First-principles data

| compound | symmetry | system | theory | remark | axial ⁹¹Zr hyperfine coupling b (A∥ = a + 2b) [MHz] |
|---|---|---|---|---|---|
| baddeleyite (zirconium(IV) oxide) | - | H at an interstitial site, charge 0, spin 1/2, about C1 symmetry, nucleus: Zr with 7 O at 2.13 to 2.26 Å and 1 H at 2.36 Å, with the most spin | PBEsol on HSE06 geometries | hardly checked against measurements for such a metal; this charge is never the stable one; the orbital term is left out, and may be large; the isotropic part lacks core polarization | -8.81 |
| hafnium zirconate | Pc, no. 7 | La at the Zr position, polar orthorhombic phase, Hf and Zr in alternate (001) planes, charge 0, spin 1/2, about C1 symmetry, nucleus: Zr with 7 O at 2.02 to 2.28 Å, 2.12 Å from the atom with the most spin | PBEsol on HSE06 geometries | a lower, rearranged state exists; the isotropic part lacks core polarization | -0.94 |
| zircon (ZrSiO4) | - | N at the O position, charge 0, spin 1/2, about Cs symmetry, nucleus: Zr with 7 O at 2.13 to 2.33 Å and 1 N at 2.28 Å, 2.28 Å from the atom with the most spin | DD-PBE0 on HSE06 geometries | the isotropic part lacks core polarization | 0.47 |